InScZnO₄ in R3m, rhombohedral by PBEsol (remark: without LO-TO splitting) -> top optical phonon 634 cm⁻¹
CoMnP₂ in Pmn2₁, orthorhombic by PET-OMat-S (machine-learned potential) (remark: without LO-TO splitting) -> top optical phonon 426 cm⁻¹
TiNbRu₄Al₂ in R3̄m, rhombohedral by PET-OMat-S (machine-learned potential) (remark: without LO-TO splitting) -> top optical phonon 306 cm⁻¹
CaGeSi in R3m by PBE (remark: without LO-TO splitting) -> top optical phonon 318 cm⁻¹
Bi₂Sb₂SeSTe₄ in Cm, monoclinic by MACE-MPA-0+D3(BJ) (machine-learned potential) (remark: without LO-TO splitting) -> top optical phonon 208 cm⁻¹
Sn₂Si₃C₂Ge₃ in Cm, monoclinic by PBE (remark: without LO-TO splitting) -> top optical phonon 706 cm⁻¹
ScSb₃Se₂Te₄ in Pm, monoclinic by PET-MAD-S 1.6+D3(BJ) (machine-learned potential) (remark: without LO-TO splitting) -> top optical phonon 230 cm⁻¹
Si3Ge2Sn in Imm2 by PET-MAD-S 1.6 (machine-learned potential) (remark: without LO-TO splitting) -> top optical phonon 462 cm⁻¹
LuNiZnIn in F4̄3m, cubic by PET-OMat-S (machine-learned potential) (remark: without LO-TO splitting) -> top optical phonon 163 cm⁻¹
TiPtSi₂ in Pmn2₁, orthorhombic by SevenNet-l3i5 (machine-learned potential) (remark: without LO-TO splitting) -> top optical phonon 366 cm⁻¹
MnCoPtNi in Pmm2, orthorhombic by SevenNet-l3i5 (machine-learned potential) (remark: without LO-TO splitting) -> top optical phonon 273 cm⁻¹
Ag₃Br₂I in I4/mmm, tetragonal by PBEsol (remark: without LO-TO splitting) -> top optical phonon 127 cm⁻¹
HfZrN2 in C2/m by SevenNet-l3i5 (machine-learned potential) (remark: without LO-TO splitting) -> top optical phonon 687 cm⁻¹
PbSnSSe in R3m, rhombohedral by PET-OMat-S (machine-learned potential) (remark: without LO-TO splitting) -> top optical phonon 179 cm⁻¹
Li₂ScBiS₄ in C2/m, monoclinic by MACE-MPA-0 (machine-learned potential) (remark: without LO-TO splitting) -> top optical phonon 299 cm⁻¹
HfSiC₂ in R3m, rhombohedral by PET-OMAD-S (machine-learned potential) (remark: without LO-TO splitting) -> top optical phonon 771 cm⁻¹
Ta₂NbP₃ in P6̄2m, hexagonal by PET-OMat-S (machine-learned potential) (remark: without LO-TO splitting) -> top optical phonon 382 cm⁻¹
CdHgSeTe in P3m1, trigonal by PBE (remark: without LO-TO splitting) -> top optical phonon 149 cm⁻¹
Pb4SSe2Te in C2/m by PBEsol (remark: without LO-TO splitting) -> top optical phonon 174 cm⁻¹
Sc₂Ge₂S₅ in P3̄m1, trigonal by LDA (remark: without LO-TO splitting) -> top optical phonon 363 cm⁻¹
Ti2SiGe in C2/m by PET-MAD-S 1.6 (machine-learned potential) (remark: without LO-TO splitting) -> top optical phonon 366 cm⁻¹
ZrTi2NbN4 in R3m by PBEsol (remark: without LO-TO splitting) -> top optical phonon 575 cm⁻¹
ZrSnS4 in P2/m by PET-OMat-S+D3(BJ) (machine-learned potential) (remark: without LO-TO splitting) -> top optical phonon 332 cm⁻¹
TiCuAl2 in P4/mmm by PBEsol (remark: without LO-TO splitting) -> top optical phonon 297 cm⁻¹